Computed values

## Au3Yb (Pmmn, no. 59), (021)-oriented surface
DFT-PBEsol results
surface formation energy: 1.0 J/m2

## 2H-AgGaO2 (P63/mmc), (20-21) surface
r2SCAN+U+rVV10 results
remark: may be polar
surface formation energy: 1.3 J/m2

## TmNi3Zn9 (C2/m), (011) surface, no spin
DFT-r2SCAN results
surface formation energy: 1.4 J/m2

## anti-Th3P4-type La4Sb3, (310)-oriented surface
DFT-PBEsol results
surface formation energy: 0.9 J/m2

## antiperovskite PdCo3N, (211)-oriented surface
DFT-r2SCAN results
surface formation energy: 2.0 J/m2

## Ir3Co5 (C2/c, no. 15), (20-1)-oriented surface
DFT-r2SCAN results
surface formation energy: 2.2 J/m2

## 2H-CuScO2 (P63/mmc), (10-10) surface
DFT-r2SCAN results
surface formation energy: 0.9 J/m2

## CrSc16Mg7O32 (P-43m, no. 215), (110)-oriented surface
DFT-r2SCAN results
surface formation energy: 1.7 J/m2